According to r2SCAN+D3(BJ), TaMoSSe3 in #156 has a formation energy of -0.9 eV/atom.

According to HSE, CsHgBiF6 in #149 has a formation energy of -2.2 eV/atom.

At the r2SCAN+rVV10 level, Sn3S2SeTe3 in #146 shows a formation energy of -0.3 eV/atom.

According to optB88-vdW, Y2RuFeZn in Imm2 (remark: doubtful: it includes the strain energy of another functional's geometry) has a formation energy of -0.3 eV/atom.

According to HSE, ScIr3B2 in #191 has a formation energy of -0.8 eV/atom.

According to r²SCAN, Hg6STe5 in #21 has a formation energy of -0.2 eV/atom.

According to GGA-PBEsol, WZrO4 in #44 has a formation energy of -2.3 eV/atom.

According to RPA@r2SCAN, Mo2PtNi in #123 has a formation energy of -0.1 eV/atom.